| Compound | Symmetry | Case | Method | Remark | Result |
|---|---|---|---|---|---|
| SrPtGe | P213, no. 198 | (001) slab, 6.6 Å thick | MS1 | - | density of states within about 0.2 eV of the Fermi level 0.469 states/eV per atom |
| LaInOSe2 | Aem2, no. 39 | (110) slab, 10.6 Å thick | HISS | - | calculated smallest direct gap 2.917 eV |
| TaMoSi2C4 | P3m1, no. 156 | Sc_Mo, 1 out of 4 | DFT (r2SCAN) | - | substitution energy -1.33 eV |
| NiCu2Al3 | P4/mmm, no. 123 | Li_Cu, 1 out of 8 | hybrid DFT (HSE06) | - | substitution energy 0.13 eV |
| Tl2SnF2Br4 | C2/m, no. 12 | - | DFT (LDA) | doubtful: it includes the strain energy of another functional's geometry | formation energy -1.61 eV/atom |
| ZrNb2N3 | P-6m2 | O substituting for N (site 1 of 3), 1 in 24 | hybrid DFT (HSE06) | - | density of states within about 0.4 eV of the Fermi level 0.229 states/eV per atom |
| Ba3Mg2Cu2Sb4 | P-3m1, no. 164 | Bi_Sb (4-fold site), 1 out of 16 | r2SCAN+D3(BJ)-ATM | - | substitution energy 0.47 eV |
| La5Rh2Bi | Fmmm, no. 69 | Sb_Bi, 1 out of 4 | PET-MAD-S 1.6+D3(BJ) (machine-learned potential) | doubtful | substitution energy -0.37 eV |
| RuBr3 | P63/mcm, no. 193 | Br_i^{0}, 24-atom simulation cell | rVV10 | - | density of states within about 0.4 eV of the Fermi level 0.642 states/eV per atom |
| BaZnGe | - | (11-20) film, thickness ~9 Å, Ca replacing the outermost Ba atoms | DFT (r2SCAN) | - | ionization potential 3.96 eV |
| Hf2WTiC4 | R3m, no. 160 | (11-20) slab, 6.3 Å thick | r2SCAN+SOC | doubtful: it includes the strain energy of another functional's geometry | surface energy 3.32 J/m2 |
| BaPd4BiP2 | P4/mmm, no. 123 | Sb_Bi, 1 out of 4 | DFT (r2SCAN) | - | lattice constant a 4.175 Å; lattice constant c 9.750 Å; mean distance from the doped site to its 8 nearest neighbours 2.746 Å; change in volume per atom -0.861 % |
| Ta3Ru2Al | P4/mmm, no. 123 | (110) slab, 8.4 Å thick | HSE12s+SOC | - | density of states within about 0.2 eV of the Fermi level 0.472 states/eV per atom |
| Ta4VSi | Amm2, no. 38 | - | DFT-PBEsol | - | density of states within about 0.4 eV of the Fermi level 0.919 states/eV per atom; energy of mixing from V5Si and Ta5Si in the Cmmm structure 23.6 meV/atom |
| Sc6IrTeSe | P-62c, no. 190 | - | rVV10 | doubtful: it includes the strain energy of another functional's geometry | formation energy -0.83 eV/atom |
| MgPtPd2 | P4/mmm | Li substituting for Pd, 1 in 16 | DFT (r2SCAN) | - | lattice constant a 3.937 Å; lattice constant c 3.902 Å; mean distance from the doped site to its 12 nearest neighbours 2.754 Å; change in volume per atom -0.408 % |
| Ag3Sn | - | (100) film, approximately 9 Å in thickness, {11-20}-oriented in the parent hexagonal frame, palladium in place of the outermost silver | DFT-PBEsol | - | work function 4.59 eV |
| CrMoCN | P3m1, no. 156 | (11-20) slab, 7.0 Å thick | DFT-PBEsol | - | work function 4.16 eV |
| LiBa2CuP2 | P-6m2, no. 187 | - | PBE0 | - | calculated widest gap near the Fermi level 1.667 eV; calculated gap between filled and empty levels 1.667 eV |
| YFeGe2 | R-3m, no. 166 | - | DFT-PBEsol | not the ground state | lattice constant a 3.997 Å; lattice constant c 14.78 Å; density 7.064 g/cm³; mean distance to the nearest neighbour 2.537 Å; shortest distance between two atoms 2.422 Å |
| VNi | Pnma, no. 62 | Ti_V (10-fold site), 1 out of 16 | PET-MAD-S 1.6 (machine-learned potential) | - | substitution energy -0.58 eV |
| CaAg2Zn2 | I4/mmm | (100) surface, 4.2 Å film | DFT (r2SCAN) | - | work function 3.73 eV |
| CdZn2S3 | Imm2 | (100) surface, 3.9 Å film | hybrid DFT (HSE06) | - | surface energy 0.34 J/m2 |
| Fe5CoNi4 | P4/mmm, no. 123 | - | PET-OMat-S (machine-learned potential) | - | elastic constant C44 109.2 GPa; Poisson's ratio (Hill average) 0.302; longitudinal speed of sound in a polycrystal 5.526 km/s; transverse speed of sound in a polycrystal 2.941 km/s; elastic Debye temperature 437.3 K |